Relaxed structures from a DFT study of the etch step (*O)SiF3 + HF(g) + NH3(g) → *OH + NH3(g) + SiF4(g) (HF breaking the last Si-O back bond, with NH3 as the proton's relay) on α-cristobalite SiO2(101) with 4.9 single silanols per nm²

They can include metastable forms, forms that only their symmetry keeps from distorting, and reference structures, such as a clean host or a free molecule. Many lattices were held, and may come from another functional. Learned potentials proposed many of the starting structures, and made any amorphous part.

A slab (4 F, 19 H, 1 N, 64 O and 33 Si atoms), relaxed in r2SCAN+rVV10 with the first 40 atoms held:
121
Lattice="12.8567 0 0 -2.0524 12.6918 0 0 0 25" pbc="T T F"
H 7.08 2.814 6
H 3.353 5.987 6
H -0.375 9.16 6
H 8.755 12.333 6
H 1.73 0.184 6.474
H 10.859 3.357 6.474
H 7.132 6.53 6.474
H 3.405 9.703 6.474
O 5.86 1.102 7.332
O 2.133 4.275 7.332
O 11.262 7.448 7.332
O 7.535 10.621 7.332
Si 6.589 2.542 7.355
Si 2.862 5.715 7.355
Si -0.866 8.888 7.355
Si 8.264 12.061 7.355
Si 2.254 0.295 7.843
O 9.267 0.518 7.774
Si 11.383 3.467 7.843
O 5.539 3.691 7.774
Si 7.656 6.64 7.843
O 1.812 6.864 7.774
Si 3.929 9.813 7.843
O 10.941 10.037 7.774
O 0 2.816 7.898
O 9.129 5.989 7.898
O 5.402 9.162 7.898
O 1.675 12.335 7.898
Si 5.232 0.017 8.345
O 2.383 1.84 8.29
Si 1.505 3.19 8.345
O 11.512 5.013 8.29
Si 10.634 6.363 8.345
O 7.785 8.186 8.29
Si 6.907 9.536 8.345
O 4.058 11.358 8.29
O 7.806 2.577 8.414
O 4.078 5.75 8.414
O 0.351 8.923 8.414
O 9.481 12.096 8.414
Si 9.109 1.721 8.847
Si 1.647 8.063 8.85
Si 10.78 11.238 8.843
O 10.409 2.677 8.867
Si 5.377 4.893 8.859
O 6.682 5.847 8.864
O 2.952 9.02 8.868
O -0.773 12.193 8.867
O 5.25 0.659 9.825
O 1.548 3.839 9.821
O 10.654 6.999 9.827
O 6.914 10.162 9.835
O 8.96 1.118 10.344
O 1.416 7.477 10.333
O 10.573 10.648 10.329
O 5.193 4.325 10.36
O 0.118 2.183 11.245
Si 4.631 0.437 11.292
Si 0.898 3.603 11.272
O 9.238 5.395 11.34
Si 10.039 6.799 11.304
Si 6.331 9.934 11.322
O 1.834 11.697 11.336
O 5.573 8.518 11.39
O 3.602 1.624 11.647
O -0.125 4.797 11.619
O 9.063 8.036 11.645
O 5.303 11.146 11.669
Si 1.993 7.645 11.837
Si -1.708 10.865 11.823
Si 9.493 1.375 11.85
Si 5.711 4.528 11.887
O 3.46 6.997 11.927
O -0.25 10.193 11.972
O 10.949 0.732 12.14
O 7.178 3.876 12.067
O 9.589 2.939 12.192
O 2.128 9.209 12.233
O -1.544 12.436 12.164
O 5.832 6.08 12.298
O 5.847 0.508 12.365
Si 12.51 1.099 12.355
O 2.056 3.61 12.402
Si 8.704 4.286 12.398
O 11.237 6.822 12.39
Si 4.941 7.43 12.429
O 7.539 10.031 12.396
Si 1.275 10.569 12.351
Si 5.101 12.336 12.729
O 8.47 0.583 12.844
Si 3.385 2.769 12.778
O 4.673 3.735 12.849
Si -0.327 5.932 12.763
O 0.977 6.885 12.842
Si 8.85 9.15 12.8
O 10.119 10.17 12.855
O 1.435 11.205 13.844
O -0.116 1.689 13.856
O 8.809 4.808 13.922
O 4.828 7.998 13.918
H 0.805 1.703 14.161
O 3.018 2.096 14.215
H 9.659 5.127 14.245
O -0.686 5.247 14.193
O 4.887 11.712 14.212
O 8.682 8.506 14.259
H 7.597 12.085 14.281
H -0.241 4.428 14.427
H 5.479 8.557 14.394
H 3.645 1.486 14.62
H 1.458 10.585 14.579
H 7.838 8.677 14.733
H 8.825 11.241 14.991
N 7.852 11.523 15.094
H 7.148 10.543 15.184
F 6.506 9.511 15.293
Si 4.145 11.783 15.609
F 5.194 0.309 15.663
F 3.327 10.489 15.941
H 7.761 12.1 15.925
F 5.198 12.014 16.752

A slab (4 F, 19 H, 1 N, 64 O and 33 Si atoms), relaxed in r2SCAN+rVV10 with the first 40 atoms held:
121
Lattice="12.8567 0 0 -2.0524 12.6918 0 0 0 25" pbc="T T F"
H 7.08 2.814 6
H 3.353 5.987 6
H -0.375 9.16 6
H 8.755 12.333 6
H 1.73 0.184 6.474
H 10.859 3.357 6.474
H 7.132 6.53 6.474
H 3.405 9.703 6.474
O 5.86 1.102 7.332
O 2.133 4.275 7.332
O 11.262 7.448 7.332
O 7.535 10.621 7.332
Si 6.589 2.542 7.355
Si 2.862 5.715 7.355
Si -0.866 8.888 7.355
Si 8.264 12.061 7.355
Si 2.254 0.295 7.843
O 9.267 0.518 7.774
Si 11.383 3.467 7.843
O 5.539 3.691 7.774
Si 7.656 6.64 7.843
O 1.812 6.864 7.774
Si 3.929 9.813 7.843
O 10.941 10.037 7.774
O 0 2.816 7.898
O 9.129 5.989 7.898
O 5.402 9.162 7.898
O 1.675 12.335 7.898
Si 5.232 0.017 8.345
O 2.383 1.84 8.29
Si 1.505 3.19 8.345
O 11.512 5.013 8.29
Si 10.634 6.363 8.345
O 7.785 8.186 8.29
Si 6.907 9.536 8.345
O 4.058 11.358 8.29
O 7.806 2.577 8.414
O 4.078 5.75 8.414
O 0.351 8.923 8.414
O 9.481 12.096 8.414
Si 9.11 1.723 8.839
Si 10.776 11.236 8.843
O 10.409 2.68 8.865
Si 5.377 4.889 8.85
O 6.679 5.847 8.865
Si 1.654 8.066 8.859
O 2.955 9.024 8.864
O -0.775 12.19 8.868
O 5.255 0.64 9.838
O 1.53 3.835 9.824
O 10.642 7.021 9.821
O 6.91 10.177 9.824
O 8.966 1.121 10.333
O 5.189 4.268 10.328
O 10.526 10.638 10.322
O 1.493 7.509 10.368
Si 4.627 0.423 11.308
O 0.1 2.218 11.303
Si 0.894 3.63 11.287
O 9.195 5.414 11.287
Si 10.004 6.812 11.286
Si 6.28 9.989 11.294
O 1.801 11.699 11.338
O 5.49 8.584 11.363
O 3.616 1.639 11.644
O -0.113 4.842 11.622
O 9.012 8.039 11.644
O 5.291 11.227 11.616
Si 9.485 1.407 11.833
Si 5.714 4.509 11.843
Si -1.747 10.861 11.812
Si 1.992 7.722 11.901
O -0.298 10.182 11.93
O 9.614 2.975 12.147
O 7.179 3.865 12.061
O 5.854 6.086 12.128
O 3.457 7.09 12.142
O -1.58 12.434 12.135
O 10.927 0.743 12.158
O 2.103 9.283 12.303
O 5.81 0.482 12.422
Si 12.493 1.099 12.374
O 2.067 3.64 12.399
Si 8.704 4.301 12.362
O 11.188 6.824 12.383
Si 5.015 7.435 12.414
O 7.49 10.062 12.368
Si 1.193 10.62 12.396
O 8.451 0.654 12.831
Si 3.391 2.785 12.77
O 4.671 3.77 12.838
Si -0.349 5.976 12.762
Si 8.789 9.174 12.772
Si 5.105 12.351 12.768
O 0.938 6.945 12.853
O 10.061 10.188 12.86
O -0.148 1.607 13.906
O 8.833 4.852 13.875
O 5.404 7.863 13.92
O 1.097 11.246 13.87
H 7.68 12.321 14.083
H 0.773 1.654 14.204
O 3.018 2.123 14.21
H 9.713 5.071 14.209
O -0.72 5.301 14.193
O 5.078 11.69 14.211
O 8.578 8.623 14.275
H 7.697 8.278 14.485
H 4.842 8.412 14.492
H 1.852 11.288 14.49
H 8.928 11.288 14.492
H 3.59 1.437 14.571
H -0.108 4.669 14.581
N 8.112 11.79 14.85
H 7.393 11.113 15.227
F 3.955 9.519 15.526
F 3.067 11.674 15.539
Si 4.607 11.004 15.623
H 8.405 12.437 15.579
F 6.15 10.254 15.757
F 4.891 11.773 16.994

A slab (4 F, 19 H, 1 N, 64 O and 33 Si atoms), relaxed in r2SCAN+rVV10 with the first 40 atoms held:
121
Lattice="12.8567 0 0 -2.0524 12.6918 0 0 0 25" pbc="T T F"
H 7.08 2.814 6
H 3.353 5.987 6
H -0.375 9.16 6
H 8.755 12.333 6
H 1.73 0.184 6.474
H 10.859 3.357 6.474
H 7.132 6.53 6.474
H 3.405 9.703 6.474
O 5.86 1.102 7.332
O 2.133 4.275 7.332
O 11.262 7.448 7.332
O 7.535 10.621 7.332
Si 6.589 2.542 7.355
Si 2.862 5.715 7.355
Si -0.866 8.888 7.355
Si 8.264 12.061 7.355
Si 2.254 0.295 7.843
O 9.267 0.518 7.774
Si 11.383 3.467 7.843
O 5.539 3.691 7.774
Si 7.656 6.64 7.843
O 1.812 6.864 7.774
Si 3.929 9.813 7.843
O 10.941 10.037 7.774
O 0 2.816 7.898
O 9.129 5.989 7.898
O 5.402 9.162 7.898
O 1.675 12.335 7.898
Si 5.232 0.017 8.345
O 2.383 1.84 8.29
Si 1.505 3.19 8.345
O 11.512 5.013 8.29
Si 10.634 6.363 8.345
O 7.785 8.186 8.29
Si 6.907 9.536 8.345
O 4.058 11.358 8.29
O 7.806 2.577 8.414
O 4.078 5.75 8.414
O 0.351 8.923 8.414
O 9.481 12.096 8.414
Si 1.644 8.064 8.847
Si 10.78 11.239 8.845
Si 9.108 1.72 8.856
O 10.409 2.677 8.864
Si 5.379 4.893 8.856
O 6.682 5.85 8.865
O 2.955 9.012 8.869
O -0.772 12.19 8.868
O 5.251 0.651 9.825
O 1.554 3.819 9.83
O 10.673 7.013 9.819
O 6.921 10.143 9.847
O 1.378 7.487 10.331
O 10.561 10.651 10.333
O 8.941 1.153 10.361
O 5.201 4.336 10.361
O 0.153 2.091 11.217
O 9.259 5.283 11.191
Si 4.635 0.374 11.289
Si 0.914 3.52 11.278
Si 10.029 6.704 11.257
O 5.495 8.49 11.312
Si 6.289 9.902 11.313
O 1.845 11.618 11.259
O -0.136 4.698 11.629
O 8.984 7.88 11.633
O 3.596 1.554 11.653
O 5.302 11.113 11.697
Si 1.923 7.623 11.845
Si -1.742 10.821 11.842
Si 9.45 1.344 11.891
Si 5.689 4.516 11.897
O 3.395 6.974 11.929
O -0.277 10.164 11.986
O 10.925 0.726 12.111
O 7.174 3.919 12.108
O 9.558 2.906 12.295
O 5.787 6.074 12.33
O 2.077 9.17 12.3
Si 1.252 10.564 12.337
O -1.613 12.37 12.267
O 5.828 0.428 12.37
Si 12.479 1.069 12.364
O 2.06 3.53 12.418
Si 8.719 4.282 12.357
O 11.191 6.72 12.379
Si 4.887 7.412 12.367
O 7.484 9.896 12.42
Si 8.818 9.041 12.738
Si 3.396 2.69 12.798
O 4.662 3.698 12.833
Si -0.362 5.838 12.755
O 0.919 6.824 12.832
O 10.087 10.03 12.815
Si 5.077 12.276 12.815
O 8.425 0.556 12.854
O -0.149 1.75 13.827
O 8.931 5.033 13.795
O 1.43 11.324 13.754
O 4.94 8.02 13.871
H 4.268 8.678 14.132
H 0.75 1.684 14.183
O 3.09 2.033 14.244
H 9.829 4.978 14.155
O -0.736 5.148 14.182
O 8.594 8.369 14.221
H 8.615 7.401 14.252
O 4.863 11.594 14.255
H -0.347 4.285 14.37
H 3.757 1.448 14.641
H 1.203 10.95 14.615
H 6.053 10.437 14.912
H 7.288 9.24 15.095
F 5.342 0.421 15.206
F 3.577 9.89 15.19
N 6.489 9.727 15.546
Si 3.661 11.543 15.506
H 5.758 9.041 15.735
F 2.217 11.372 16.269
H 6.757 10.195 16.408
F 4.674 11.555 16.753

A slab (4 F, 19 H, 1 N, 64 O and 33 Si atoms), relaxed in r2SCAN+rVV10 with the first 40 atoms held:
121
Lattice="12.8567 0 0 -2.0524 12.6918 0 0 0 25" pbc="T T F"
H 7.08 2.814 6
H 3.353 5.987 6
H -0.375 9.16 6
H 8.755 12.333 6
H 1.73 0.184 6.474
H 10.859 3.357 6.474
H 7.132 6.53 6.474
H 3.405 9.703 6.474
O 5.86 1.102 7.332
O 2.133 4.275 7.332
O 11.262 7.448 7.332
O 7.535 10.621 7.332
Si 6.589 2.542 7.355
Si 2.862 5.715 7.355
Si -0.866 8.888 7.355
Si 8.264 12.061 7.355
Si 2.254 0.295 7.843
O 9.267 0.518 7.774
Si 11.383 3.467 7.843
O 5.539 3.691 7.774
Si 7.656 6.64 7.843
O 1.812 6.864 7.774
Si 3.929 9.813 7.843
O 10.941 10.037 7.774
O 0 2.816 7.898
O 9.129 5.989 7.898
O 5.402 9.162 7.898
O 1.675 12.335 7.898
Si 5.232 0.017 8.345
O 2.383 1.84 8.29
Si 1.505 3.19 8.345
O 11.512 5.013 8.29
Si 10.634 6.363 8.345
O 7.785 8.186 8.29
Si 6.907 9.536 8.345
O 4.058 11.358 8.29
O 7.806 2.577 8.414
O 4.078 5.75 8.414
O 0.351 8.923 8.414
O 9.481 12.096 8.414
Si 1.646 8.065 8.849
Si 10.777 11.238 8.844
Si 9.109 1.72 8.851
O 10.409 2.678 8.864
Si 5.378 4.894 8.857
O 6.683 5.848 8.865
O 2.953 9.016 8.869
O -0.773 12.189 8.868
O 1.543 3.835 9.821
O 10.664 7.012 9.82
O 6.939 10.158 9.833
O 5.257 0.611 9.851
O 1.403 7.49 10.339
O 10.536 10.654 10.327
O 8.951 1.143 10.351
O 5.192 4.344 10.366
O 0.138 2.117 11.217
O 9.245 5.313 11.22
Si 4.634 0.363 11.321
Si 0.892 3.55 11.263
Si 10.018 6.734 11.267
O 5.485 8.51 11.278
Si 6.299 9.911 11.29
O 1.771 11.651 11.312
O -0.155 4.726 11.616
O 8.986 7.92 11.633
O 5.302 11.129 11.64
O 3.632 1.583 11.667
Si 11.09 10.83 11.833
Si 9.45 1.355 11.878
Si 5.687 4.536 11.9
Si 1.936 7.634 11.858
O 3.412 7.002 11.973
O -0.31 10.148 11.952
O 10.922 0.732 12.131
O 7.163 3.916 12.103
O -1.603 12.387 12.232
O 9.557 2.919 12.263
O 5.792 6.093 12.329
O 2.066 9.187 12.308
O 5.795 0.352 12.448
Si 12.481 1.078 12.357
O 2.055 3.575 12.383
Si 8.708 4.289 12.364
O 11.19 6.748 12.38
Si 4.916 7.449 12.37
O 7.474 9.905 12.405
Si 1.2 10.555 12.357
O 8.411 0.577 12.835
Si 3.382 2.738 12.777
Si -0.37 5.862 12.752
O 0.922 6.833 12.834
Si 8.809 9.06 12.768
O 10.055 10.088 12.828
Si 5.101 12.242 12.81
O 4.654 3.732 12.85
O -0.138 1.744 13.827
O 8.884 4.985 13.825
O 1.285 11.21 13.842
O 5.038 8.068 13.864
H 4.777 8.985 14.012
H 0.775 1.716 14.154
O 3.003 2.092 14.22
H 9.789 5.041 14.164
O -0.733 5.161 14.176
H -0.364 4.287 14.346
H 8.319 7.524 14.318
O 8.673 8.419 14.254
O 4.984 11.533 14.261
H 3.617 1.454 14.603
H 1.576 10.628 14.551
H 5.919 11.327 14.694
H 8.004 11.624 14.751
H 7.653 10.11 15.258
N 7.339 11.078 15.293
F 5.188 0.503 15.401
F 3.09 10.615 15.95
H 7.4 11.396 16.255
Si 3.523 12.054 16.406
F 5.005 12.126 16.895
F 2.647 12.34 17.68

A slab (4 F, 19 H, 1 N, 64 O and 33 Si atoms), relaxed in r2SCAN+rVV10 with the first 40 atoms held:
121
Lattice="12.8567 0 0 -2.0524 12.6918 0 0 0 25" pbc="T T F"
H 7.08 2.814 6
H 3.353 5.987 6
H -0.375 9.16 6
H 8.755 12.333 6
H 1.73 0.184 6.474
H 10.859 3.357 6.474
H 7.132 6.53 6.474
H 3.405 9.703 6.474
O 5.86 1.102 7.332
O 2.133 4.275 7.332
O 11.262 7.448 7.332
O 7.535 10.621 7.332
Si 6.589 2.542 7.355
Si 2.862 5.715 7.355
Si -0.866 8.888 7.355
Si 8.264 12.061 7.355
Si 2.254 0.295 7.843
O 9.267 0.518 7.774
Si 11.383 3.467 7.843
O 5.539 3.691 7.774
Si 7.656 6.64 7.843
O 1.812 6.864 7.774
Si 3.929 9.813 7.843
O 10.941 10.037 7.774
O 0 2.816 7.898
O 9.129 5.989 7.898
O 5.402 9.162 7.898
O 1.675 12.335 7.898
Si 5.232 0.017 8.345
O 2.383 1.84 8.29
Si 1.505 3.19 8.345
O 11.512 5.013 8.29
Si 10.634 6.363 8.345
O 7.785 8.186 8.29
Si 6.907 9.536 8.345
O 4.058 11.358 8.29
O 7.806 2.577 8.414
O 4.078 5.75 8.414
O 0.351 8.923 8.414
O 9.481 12.096 8.414
Si 9.109 1.721 8.847
Si 1.647 8.063 8.849
Si 10.78 11.238 8.844
O 10.409 2.677 8.866
Si 5.377 4.893 8.859
O 6.682 5.847 8.864
O 2.952 9.02 8.868
O -0.773 12.193 8.867
O 5.251 0.658 9.825
O 1.547 3.84 9.821
O 10.653 7.001 9.826
O 6.915 10.164 9.835
O 8.961 1.119 10.345
O 1.414 7.474 10.331
O 10.577 10.647 10.33
O 5.191 4.326 10.36
O 0.126 2.177 11.245
Si 4.634 0.434 11.293
Si 0.901 3.599 11.274
O 9.249 5.389 11.339
Si 10.043 6.797 11.304
Si 6.334 9.93 11.321
O 1.84 11.692 11.336
O 5.579 8.512 11.385
O 3.604 1.618 11.649
O -0.125 4.789 11.626
O 9.062 8.028 11.651
O 5.303 11.139 11.671
Si 1.996 7.639 11.834
Si -1.703 10.86 11.824
Si 9.496 1.372 11.851
Si 5.714 4.526 11.886
O 3.464 6.991 11.916
O -0.245 10.19 11.973
O 10.953 0.728 12.135
O 7.183 3.873 12.056
O 9.592 2.934 12.198
O 2.133 9.202 12.23
O -1.54 12.431 12.169
O 5.835 6.076 12.302
O 5.852 0.506 12.364
Si 12.514 1.095 12.355
O 2.063 3.609 12.4
Si 8.707 4.283 12.396
O 11.244 6.824 12.386
Si 4.943 7.427 12.424
O 7.542 10.027 12.395
Si 1.282 10.563 12.35
Si 5.105 12.332 12.728
O 8.475 0.576 12.843
Si 3.389 2.766 12.779
O 4.68 3.728 12.849
Si -0.324 5.929 12.765
O 0.984 6.877 12.842
Si 8.852 9.147 12.802
O 10.125 10.162 12.854
O 1.447 11.195 13.844
O -0.115 1.688 13.855
O 8.802 4.809 13.918
O 4.821 8.002 13.909
H 0.806 1.707 14.16
O 3.02 2.096 14.216
H 9.646 5.142 14.243
O -0.688 5.253 14.197
O 4.89 11.709 14.212
O 8.682 8.511 14.265
H 7.612 12.058 14.273
H -0.251 4.43 14.435
H 5.475 8.555 14.39
H 3.646 1.483 14.621
H 1.479 10.571 14.577
H 7.832 8.673 14.733
H 8.822 11.216 15.02
N 7.849 11.505 15.098
H 7.145 10.532 15.182
F 6.498 9.496 15.292
Si 4.15 11.778 15.61
F 5.196 0.302 15.667
F 3.337 10.482 15.944
H 7.74 12.089 15.922
F 5.205 12.012 16.751

A slab (4 F, 19 H, 1 N, 64 O and 33 Si atoms), relaxed in r2SCAN+rVV10 with the first 40 atoms held:
121
Lattice="12.8567 0 0 -2.0524 12.6918 0 0 0 25" pbc="T T F"
H 7.08 2.814 6
H 3.353 5.987 6
H -0.375 9.16 6
H 8.755 12.333 6
H 1.73 0.184 6.474
H 10.859 3.357 6.474
H 7.132 6.53 6.474
H 3.405 9.703 6.474
O 5.86 1.102 7.332
O 2.133 4.275 7.332
O 11.262 7.448 7.332
O 7.535 10.621 7.332
Si 6.589 2.542 7.355
Si 2.862 5.715 7.355
Si -0.866 8.888 7.355
Si 8.264 12.061 7.355
Si 2.254 0.295 7.843
O 9.267 0.518 7.774
Si 11.383 3.467 7.843
O 5.539 3.691 7.774
Si 7.656 6.64 7.843
O 1.812 6.864 7.774
Si 3.929 9.813 7.843
O 10.941 10.037 7.774
O 0 2.816 7.898
O 9.129 5.989 7.898
O 5.402 9.162 7.898
O 1.675 12.335 7.898
Si 5.232 0.017 8.345
O 2.383 1.84 8.29
Si 1.505 3.19 8.345
O 11.512 5.013 8.29
Si 10.634 6.363 8.345
O 7.785 8.186 8.29
Si 6.907 9.536 8.345
O 4.058 11.358 8.29
O 7.806 2.577 8.414
O 4.078 5.75 8.414
O 0.351 8.923 8.414
O 9.481 12.096 8.414
Si 10.774 11.238 8.838
Si 9.108 1.721 8.852
O 10.409 2.678 8.864
Si 5.378 4.892 8.853
O 6.68 5.85 8.864
Si 1.651 8.066 8.858
O 2.956 9.019 8.865
O -0.774 12.187 8.87
O 5.253 0.65 9.827
O 1.549 3.818 9.832
O 10.66 7.019 9.819
O 6.927 10.144 9.842
O 5.196 4.309 10.346
O 10.494 10.641 10.309
O 8.95 1.144 10.355
O 1.466 7.514 10.366
O 9.244 5.312 11.207
Si 4.626 0.4 11.291
O 0.133 2.137 11.255
Si 0.914 3.556 11.289
Si 10.018 6.729 11.263
Si 6.3 9.942 11.311
O 1.833 11.654 11.291
O 5.491 8.547 11.374
O 3.6 1.595 11.641
O -0.114 4.754 11.63
O 8.973 7.909 11.641
O 5.321 11.178 11.642
O -0.284 10.151 11.82
Si -1.742 10.824 11.787
Si 9.472 1.362 11.874
Si 5.701 4.511 11.874
Si 1.96 7.689 11.903
O 10.933 0.718 12.118
O 7.178 3.891 12.081
O 3.431 7.063 12.11
O 5.822 6.077 12.247
O -1.589 12.378 12.182
O 9.588 2.925 12.251
O 2.074 9.242 12.35
Si 1.183 10.597 12.342
O 5.823 0.467 12.378
Si 12.493 1.06 12.362
O 2.062 3.561 12.429
Si 8.715 4.282 12.352
O 11.186 6.752 12.377
Si 4.969 7.433 12.44
O 7.511 9.963 12.403
Si 8.836 9.086 12.73
Si 3.401 2.72 12.797
O 4.668 3.728 12.834
Si -0.354 5.893 12.758
O 0.918 6.884 12.845
O 10.11 10.067 12.814
Si 5.089 12.322 12.768
O 8.441 0.594 12.856
O 8.888 4.982 13.811
O 1.053 11.3 13.781
O -0.137 1.652 13.862
O 5.271 7.91 13.957
H 0.773 1.613 14.192
O 3.099 2.047 14.238
H 9.789 5.027 14.16
O -0.73 5.207 14.186
O 4.937 11.6 14.194
H 8.22 7.635 14.329
O 8.673 8.485 14.25
H -0.266 4.4 14.432
H 4.84 8.643 14.414
H 3.735 1.412 14.603
H 1.572 11.02 14.551
H 7.394 11.335 14.726
H 7.983 9.829 15.177
F 5.239 0.18 15.325
N 7.472 10.677 15.503
Si 4.102 11.522 15.613
F 2.753 10.622 15.74
H 6.491 10.4 15.774
F 4.963 10.038 15.943
H 7.95 11.121 16.281
F 4.838 12.173 16.879

A slab (16 H, 64 O and 32 Si atoms), relaxed in r2SCAN+rVV10 with the first 40 atoms held:
112
Lattice="12.8567 0 0 -2.0524 12.6918 0 0 0 25" pbc="T T F"
H 7.08 2.814 6
H 3.353 5.987 6
H -0.375 9.16 6
H 8.755 12.333 6
H 1.73 0.184 6.474
H 10.859 3.357 6.474
H 7.132 6.53 6.474
H 3.405 9.703 6.474
O 5.86 1.102 7.332
O 2.133 4.275 7.332
O 11.262 7.448 7.332
O 7.535 10.621 7.332
Si 6.589 2.542 7.355
Si 2.862 5.715 7.355
Si -0.866 8.888 7.355
Si 8.264 12.061 7.355
Si 2.254 0.295 7.843
O 9.267 0.518 7.774
Si 11.383 3.467 7.843
O 5.539 3.691 7.774
Si 7.656 6.64 7.843
O 1.812 6.864 7.774
Si 3.929 9.813 7.843
O 10.941 10.037 7.774
O 0 2.816 7.898
O 9.129 5.989 7.898
O 5.402 9.162 7.898
O 1.675 12.335 7.898
Si 5.232 0.017 8.345
O 2.383 1.84 8.29
Si 1.505 3.19 8.345
O 11.512 5.013 8.29
Si 10.634 6.363 8.345
O 7.785 8.186 8.29
Si 6.907 9.536 8.345
O 4.058 11.358 8.29
O 7.806 2.577 8.414
O 4.078 5.75 8.414
O 0.351 8.923 8.414
O 9.481 12.096 8.414
Si 10.778 11.239 8.846
Si 9.108 1.721 8.85
O 10.409 2.677 8.865
Si 5.378 4.893 8.857
O 6.681 5.847 8.865
Si 1.646 8.065 8.852
O 2.954 9.016 8.869
O -0.772 12.19 8.867
O 5.272 0.617 9.845
O 1.55 3.838 9.82
O 10.647 7.01 9.823
O 6.945 10.15 9.836
O 8.936 1.142 10.349
O 1.401 7.508 10.348
O 10.55 10.663 10.334
O 5.184 4.333 10.362
O 0.139 2.118 11.201
O 9.221 5.331 11.241
Si 4.635 0.353 11.302
Si 0.892 3.551 11.258
Si 10.001 6.751 11.276
O 5.479 8.501 11.277
Si 6.298 9.899 11.289
O 1.788 11.632 11.283
O 3.618 1.56 11.641
O -0.153 4.728 11.609
O 8.983 7.947 11.646
O 5.288 11.121 11.612
Si 11.08 10.845 11.849
Si 9.446 1.362 11.872
Si 5.672 4.518 11.898
Si 1.922 7.644 11.874
O 3.399 7.015 11.989
O -0.318 10.17 11.996
O 10.917 0.742 12.108
O 7.149 3.903 12.102
O -1.609 12.404 12.246
Si 12.47 1.094 12.349
O 9.546 2.924 12.255
O 5.767 6.074 12.327
O 2.042 9.193 12.344
O 5.79 0.345 12.438
O 2.054 3.565 12.384
Si 8.69 4.291 12.373
O 11.185 6.751 12.376
Si 4.911 7.441 12.372
O 7.448 9.902 12.424
Si 1.201 10.574 12.358
O 8.407 0.575 12.832
Si 3.372 2.706 12.761
O 4.641 3.702 12.844
Si -0.381 5.857 12.75
O 0.909 6.832 12.84
Si 8.796 9.077 12.8
O 10.043 10.105 12.835
Si 5.107 12.242 12.768
O -0.163 1.791 13.808
O 8.852 4.957 13.845
O 1.336 11.324 13.802
O 5.054 8.056 13.866
H 4.865 8.991 14.006
H 0.747 1.769 14.142
O 3.011 2.001 14.185
O -0.742 5.14 14.166
H 9.754 5.066 14.176
O 4.953 11.494 14.209
H -0.436 4.234 14.292
O 8.697 8.433 14.277
H 3.417 1.142 14.355
H 8.162 7.639 14.385
H 1.297 10.781 14.593
H 5.703 11.571 14.805

A slab (4 F, 19 H, 1 N, 64 O and 33 Si atoms), relaxed in r2SCAN+rVV10 with the first 40 atoms held:
121
Lattice="12.8567 0 0 -2.0524 12.6918 0 0 0 25" pbc="T T F"
H 7.08 2.814 6
H 3.353 5.987 6
H -0.375 9.16 6
H 8.755 12.333 6
H 1.73 0.184 6.474
H 10.859 3.357 6.474
H 7.132 6.53 6.474
H 3.405 9.703 6.474
O 5.86 1.102 7.332
O 2.133 4.275 7.332
O 11.262 7.448 7.332
O 7.535 10.621 7.332
Si 6.589 2.542 7.355
Si 2.862 5.715 7.355
Si -0.866 8.888 7.355
Si 8.264 12.061 7.355
Si 2.254 0.295 7.843
O 9.267 0.518 7.774
Si 11.383 3.467 7.843
O 5.539 3.691 7.774
Si 7.656 6.64 7.843
O 1.812 6.864 7.774
Si 3.929 9.813 7.843
O 10.941 10.037 7.774
O 0 2.816 7.898
O 9.129 5.989 7.898
O 5.402 9.162 7.898
O 1.675 12.335 7.898
Si 5.232 0.017 8.345
O 2.383 1.84 8.29
Si 1.505 3.19 8.345
O 11.512 5.013 8.29
Si 10.634 6.363 8.345
O 7.785 8.186 8.29
Si 6.907 9.536 8.345
O 4.058 11.358 8.29
O 7.806 2.577 8.414
O 4.078 5.75 8.414
O 0.351 8.923 8.414
O 9.481 12.096 8.414
Si 5.369 4.889 8.843
Si 1.651 8.066 8.846
Si 10.78 11.24 8.846
Si 9.109 1.723 8.855
O 10.41 2.678 8.864
O 6.68 5.838 8.868
O 2.953 9.022 8.867
O -0.771 12.191 8.866
O 5.266 0.652 9.828
O 1.568 3.847 9.814
O 6.921 10.139 9.849
O 10.67 6.957 9.851
O 5.095 4.263 10.303
O 1.439 7.481 10.334
O 10.57 10.672 10.34
O 8.956 1.172 10.368
O 0.18 2.113 11.188
Si 4.656 0.385 11.293
Si 0.933 3.541 11.255
O 9.217 5.332 11.325
Si 10.041 6.722 11.319
O 5.545 8.471 11.342
Si 6.343 9.873 11.339
O 1.853 11.645 11.28
O -0.122 4.71 11.621
O 3.612 1.554 11.67
O 9.073 7.955 11.685
O 5.331 11.083 11.724
Si 5.683 4.435 11.796
Si 2.01 7.64 11.839
Si -1.711 10.855 11.841
Si 9.477 1.381 11.891
O 7.145 3.753 11.857
O 3.469 6.985 11.969
O -0.246 10.187 11.955
O 10.955 0.768 12.107
O 5.864 5.989 12.168
O -1.564 12.414 12.247
Si 12.511 1.1 12.346
O 9.559 2.935 12.327
O 2.127 9.193 12.275
Si 1.278 10.563 12.332
O 5.851 0.422 12.384
O 2.085 3.568 12.387
Si 8.602 4.241 12.36
O 11.221 6.687 12.443
Si 4.997 7.345 12.383
O 7.538 9.904 12.427
Si -0.28 5.855 12.745
O 8.453 0.574 12.847
Si 3.4 2.714 12.784
O 4.693 3.68 12.832
O 0.97 6.867 12.812
Si 8.882 9.096 12.83
Si 5.129 12.284 12.772
O 10.145 10.105 12.851
O -0.112 1.819 13.797
O 1.426 11.248 13.803
O 8.546 4.828 13.867
O 5.112 7.847 13.903
H 0.791 1.76 14.145
O 3.03 2.077 14.232
O -0.448 5.163 14.222
H 7.851 5.527 14.162
H -0.364 4.199 14.252
O 8.808 8.45 14.307
O 4.896 11.682 14.267
H 5.841 7.4 14.404
H 8.057 7.78 14.506
H 3.64 1.441 14.625
H 1.511 10.658 14.558
F 7.22 6.655 14.827
H 9.583 5.625 14.899
H 9.9 7.259 15.039
H 11.14 6.079 15.274
N 10.155 6.327 15.436
F 5.184 0.408 15.593
Si 4.087 11.841 15.616
F 3.183 10.589 15.924
H 9.91 6.296 16.42
F 5.052 12.019 16.836
